GaZnPS (R3m), temperature: 300, grain: 20 | r2SCAN | lattice thermal conductivity κL in the c direction at room temperature from the phonon BTE with the r2SCAN functional: 32.49 W m⁻¹ K⁻¹
AlGaSb2 (I-42d) | r²SCAN+rVV10 | shear modulus: 33 GPa | Young's modulus E: 84 GPa
PdP2 (Pa-3) | r2SCAN | density: 5.91 g/cm³ | energy above the convex hull of competing phases: 59 meV/atom | cohesive energy: 4.06 eV atom⁻¹; vs expt.: PdP2 (NiP2 type, C2/c): density 5.631 g/cm³ (calculated from the unit cell)
WVP4 (Cm) | r2SCAN | E_f: -0.53 eV atom⁻¹